Simulation summary

ilmenite-type TiSnO₃ (R3̄), Nb-on-Ti substitution (Nb_Ti) by DD-RSH-CAM → (1+/0) defect level above the top of the valence band 1.43 eV, (1+/0) defect level below the bottom of the conduction band 1.08 eV, (0/1−) defect level above the top of the valence band 1.86 eV, (0/1−) defect level below the bottom of the conduction band 0.65 eV
Ca₂Hf₇O₁₆ (R3̄), (011̄2)-oriented surface, top layer O, then O and Hf by DFT (r2SCAN) → filled surface-state position with respect to the VB maximum 0.43 eV, energy of the lowest unoccupied surface state below the CBM 0.49 eV, tensile surface stress τ averaged over in-plane directions 0.6 N/m
AgPtGaO₄ (Imma), (1 0 1)-oriented surface, top layer a half-occupied layer of Ga, then Ag by DFT (r2SCAN) → outward shift δz of outer Ga atoms with respect to mid-slab -0.08 Å
wurtz-stannite Ag₂CdSiS₄, S-site vacancy (V_S), site 2a at 0 0.39 0.87 by hybrid DFT (HSE06) → (2+/0) defect level above the top of the valence band 0.66 eV, (2+/0) defect level below the bottom of the conduction band 1.54 eV, (0/1−) defect level above the top of the valence band 1.84 eV, (0/1−) defect level below the bottom of the conduction band 0.36 eV